CuCrF6 (space group P21/c) by r2SCAN+U => energy of formation -2.37 eV per atom
PtSiS (space group P2_1/c, No. 14) by r2SCANh => energy of formation -0.82 eV per atom
LiFeTe2 (space group I-42d, No. 122) by DFT-r2SCAN => energy of formation -0.46 eV per atom
Hf2TeBr6 (space group P-1, No. 2), ISPIN = 1 by r2SCAN+rVV10 => volume 31.9 Å³ per atom
EuSiB2O6 (space group P1, No. 1) by r2SCAN+U, with Eu²⁺ and U = 5 eV => band gap with the 4f electrons by r2SCAN+U 3.81 eV
Fr2NaAcCl6 (space group R-3, No. 148) by DFT-HSE06 => calculated least direct gap 6.23 eV, density 4.18 g/cm³, energy above competing phases -17 meV/atom
La2GaPS6 (space group Pc, No. 7) by DFT-HSE06 => calculated band gap 2.92 eV
Lu2O2(SeO4) (space group C2/c, No. 15) by DFT-HSE06 => volume 11.9 Å³ per atom
monoclinic ferric orthophosphate by a learned potential, quasi-harmonic to first order, on a structure that the potential relaxed and DFT didn't => mean linear thermal expansion at 300 K by a learned potential 4.4 10⁻⁶/K, mean linear thermal expansion from 300 to 1000 K by a learned potential 6.0 10⁻⁶/K, mean Grüneisen parameter at 300 K by a learned potential 0.35, thermal pressure coefficient at 300 K by a learned potential 0.68 MPa/K
Na5AlSi2O8 (space group C2, No. 5) by DFT-r2SCAN => net moment 0.00 μB per atom
K2TlAc3Se6 (space group C2/m, No. 12) by r2SCAN+rVV10 => volume 33.9 Å³ per atom
cubic caesium lithium molybdate by DFT-r2SCAN => density 3.19 g/cm³, energy above competing phases 75 meV/atom, cohesive energy 5.00 eV/atom